crystal	symmetry	case	functional	remark	isotropic ¹³⁹La hyperfine coupling a [MHz]	axial ¹³⁹La hyperfine coupling b (A∥ = a + 2b) [MHz]
hexagonal La2O3	P-3m1, #164	Zr dopant on a La site neighboring a H interstitial, charge +1, spin 1/2, about C1 symmetry, nucleus: La with 7 O at 2.35 to 2.73 Å, 3.44 Å from the atom with the most spin	PBEsol on HSE06 geometries	hardly checked against measurements for such a metal; this charge is never the stable one; the isotropic part lacks core polarization	60.7	4.85